Computed values

Zn3SeTe2 (space group P6_3mc, no. 186), (10-10) facet, 7.2 Å slab
functional: HSE12
electron affinity: 3.23 eV

Pb4SnSSe4 (space group R3m), (11-20) surface, 4.3 Å film
functional: TASK
electron affinity: 2.36 eV

anti-Ruddlesden-Popper Na4OI2, (100) facet, 11.6 Å slab
functional: DFT-r2SCAN
electron affinity: 1.89 eV

ordered In0.2Al0.8P0.4As0.6 (space group Imm2, no. 44), (100) facet, 8.0 Å slab
functional: TASK
electron affinity: 3.70 eV

CaLaAgTe3 (space group P2_1/m, no. 11), (010) facet, 4.3 Å slab
functional: DFT-HSE06
electron affinity: 3.45 eV

CsTlTe (space group P3m1), (11-20) surface, 9.9 Å film
functional: r²SCAN+SOC
electron affinity: 2.18 eV

GdCuO2 (space group R-3m, no. 166), (11-20) facet, 3.6 Å slab
functional: HISS
electron affinity: 1.63 eV

InAlO3 (space group R3c, no. 161), (11-20) facet, 7.7 Å slab
functional: DFT-PBEsol
electron affinity: 4.81 eV

ordered CdS0.5Se0.5 (space group I-42d, no. 122), (110) facet, 6.3 Å slab
functional: HISS
electron affinity: 3.72 eV

half-Heusler VRuSb (space group F-43m), (110) surface, 12.7 Å film
functional: DFT-HSE06
electron affinity: 4.08 eV

Li9BiSb2 (space group Immm, no. 71), (001) facet, 6.9 Å slab
functional: TASK
electron affinity: 2.20 eV

BaScCuSe3 (space group P2_1/m, no. 11), (010) facet, 4.0 Å slab
functional: AM05
electron affinity: 2.79 eV

CaLa2HfO6 (space group P2_1/c, no. 14), (010) facet, 6.0 Å slab
functional: DFT-HSE06
electron affinity: 1.66 eV

Pb3Sn2S3Se2 (space group I4mm, no. 107), (110) facet, 8.9 Å slab
functional: WC
electron affinity: 3.56 eV

BaLaFeO4 (space group I4mm, no. 107), (100) facet, 5.6 Å slab
functional: DFT-HSE06
electron affinity: 2.23 eV

SrMg3SnN4 (space group Cm), (010) surface, 3.4 Å film
functional: optPBE-vdW
electron affinity: 3.31 eV